DFT results

| compound | case | method | remark | log10 of the desorption rate constant in s⁻¹ (200 °C) | log10 of the desorption rate constant in s⁻¹ (300 °C) | log10 of the desorption rate constant in s⁻¹ (400 °C) |
|---|---|---|---|---|---|---|
| HN(CH3)2 adsorbed on Si-terminated CoSi2(111) | - | detailed balance with unit sticking on rev-vdW-DF2 | this method missed its lab check on binding energies | 4.9 | 6.9 | 8.3 |
| WO2I on Si-terminated tetragonal WSi2(112) | - | detailed balance with unit sticking on RPBE//rev-vdW-DF2 | the same calculation in rev-vdW-DF2 missed its lab check on binding energies | -19.3 | -12.6 | -8.0 |
| CpH on the Ni/Si-terminated NiSi(111) surface | - | detailed balance with unit sticking on optB88-vdW//rev-vdW-DF2 | the same calculation in rev-vdW-DF2 missed its lab check on binding energies | -0.5 | 2.9 | 5.2 |
| SiBrCl3 adsorbed on Si-terminated C54-TiSi2(111) | - | detailed balance with unit sticking on rev-vdW-DF2 | this method missed its lab check on binding energies | 12.8 | 13.3 | 13.7 |
| H2O adsorbed on Al/Co-terminated CoAl(110) | - | detailed balance with unit sticking on rev-vdW-DF2 | this method missed its lab check on binding energies | 10.8 | 11.4 | 11.9 |
| Al(N(CH3)2)2(CH3) adsorbed on Al-terminated Al3Ta(110) | - | detailed balance with unit sticking on optB88-vdW//rev-vdW-DF2 | the same calculation in rev-vdW-DF2 missed its lab check on binding energies | -9.4 | -4.2 | -0.5 |
| HCl adsorbed on W(110) | - | detailed balance with unit sticking on optB88-vdW//rev-vdW-DF2 | the same calculation in rev-vdW-DF2 missed its lab check on binding energies | 10.8 | 11.3 | 11.7 |
| O2 adsorbed on Si-terminated tetragonal MoSi2(112) | - | detailed balance with unit sticking on rev-vdW-DF2 | this method missed its lab check on binding energies; the surface itself rearranges; some starts fell apart, so it may be short-lived | -7.7 | -3.5 | -0.6 |
| Al(EtCp) adsorbed on Al/Ir-terminated IrAl(110) | - | detailed balance with unit sticking on optB88-vdW//rev-vdW-DF2 | the same calculation in rev-vdW-DF2 missed its lab check on binding energies | -18.6 | -12.2 | -7.8 |
| BH2OC(CH3)(CHC(CH3)(O)) adsorbed on Ir(111) | - | detailed balance with unit sticking on optB88-vdW//rev-vdW-DF2 | the same calculation in rev-vdW-DF2 missed its lab check on binding energies; some starts fell apart, so it may be short-lived | -1.9 | 1.7 | 4.2 |
| Ru(EtCp)(dmpd) adsorbed on Ru(0001) | dmpd: 2,4-dimethylpentadienyl | detailed balance with unit sticking on optB88-vdW//rev-vdW-DF2 | the same calculation in rev-vdW-DF2 missed its lab check on binding energies; an adsorbed state has a lower form, perhaps behind a barrier | 1.3 | 4.0 | 6.0 |
| BH2N(CH3)2 adsorbed on the Mo(111) surface | - | detailed balance with unit sticking on RPBE//rev-vdW-DF2 | the same calculation in rev-vdW-DF2 missed its lab check on binding energies | 9.4 | 10.8 | 11.8 |
| cyclo[CH2CH2CH2CH2CHCH]* on Cu(111) | - | detailed balance with unit sticking on optB88-vdW//rev-vdW-DF2 | the same calculation in rev-vdW-DF2 missed its lab check on binding energies | 8.9 | 10.1 | 10.9 |
| CO adspecies on the Al termination of Al3Ti(110) | - | detailed balance with unit sticking on rev-vdW-DF2 | this method missed its lab check on binding energies | 2.8 | 5.0 | 6.5 |
| CO adsorbed on Al/Rh-terminated RhAl(110) | - | detailed balance with unit sticking on r²SCAN+rVV10//rev-vdW-DF2 | the same calculation in rev-vdW-DF2 missed its lab check on binding energies | -5.5 | -1.9 | 0.7 |
| C2H4 adsorbed on the Rh(111) surface | - | detailed balance with unit sticking on r²SCAN+rVV10//rev-vdW-DF2 | the same calculation in rev-vdW-DF2 missed its lab check on binding energies; the slab's lower magnetic state isn't used | 0.7 | 3.3 | 5.1 |
| AlI3 adsorbed on Al-terminated θ-CuAl2(001) | - | detailed balance with unit sticking on r²SCAN+rVV10//rev-vdW-DF2 | the same calculation in rev-vdW-DF2 missed its lab check on binding energies; some starts fell apart, so it may be short-lived | -4.9 | -1.1 | 1.5 |
| SiClF3 adsorbed on the Co/Si-terminated CoSi(100) surface | - | detailed balance with unit sticking on optB88-vdW//rev-vdW-DF2 | the same calculation in rev-vdW-DF2 missed its lab check on binding energies | 11.5 | 12.2 | 12.6 |
| atomic Br adsorbed on Si-terminated HfSi(210) (axes b < c < a) | - | detailed balance with unit sticking on rev-vdW-DF2 | this method missed its lab check on binding energies | -23.1 | -16.6 | -12.1 |
| SiCl3CH3 adspecies on the Si termination of Mo5Si3(110) | - | detailed balance with unit sticking on optB88-vdW//rev-vdW-DF2 | the same calculation in rev-vdW-DF2 missed its lab check on binding energies | 11.0 | 11.8 | 12.3 |
| Al(N(CH3)2)I2 adsorbed on Al/Sc-terminated Al3Sc(111) | - | detailed balance with unit sticking on rev-vdW-DF2 | this method missed its lab check on binding energies | -6.9 | -2.6 | 0.3 |
| SiBr2 adspecies on the Si termination of Mo3Si(110) | - | detailed balance with unit sticking on optB88-vdW//rev-vdW-DF2 | the same calculation in rev-vdW-DF2 missed its lab check on binding energies; some starts fell apart, so it may be short-lived | -8.1 | -3.7 | -0.7 |
| Al(CH3)Cl2 adsorbed on an aluminum-terminated γ-TiAl(110) slab | - | detailed balance with unit sticking on RPBE//rev-vdW-DF2 | the same calculation in rev-vdW-DF2 missed its lab check on binding energies | 7.7 | 9.3 | 10.4 |
| SiCl3CH2CHCH2 on δ-Ni2Si(100), Ni-terminated, in the b < a < c axis setting | - | detailed balance with unit sticking on rev-vdW-DF2 | this method missed its lab check on binding energies | 1.0 | 4.1 | 6.2 |